DFT results

* SrGeF6 (strontium hexafluorogermanate) (Fm-3m, no. 225): DFT (PBEsol) conduction-band effective mass 0.66 m_e